First-principles data

| crystal | symmetry | system | method | result |
|---|---|---|---|---|
| Sr2Mg2In | Immm | wavelength: 350, thickness: 10 | GGA-PBEsol | CIE b* 2; chroma C* 2; solar absorptance of a flat surface 34 %; daylight transmittance at a film thickness of 10 nm 36 %; width of the spectral range with hyperbolic behavior 0.00 eV; variation of reflectance R with polarisation at 350 nm 8 points |
| (HF)2(CO2) | Cm | - | r2SCAN+rVV10 | ΔHf -1.51 eV per atom |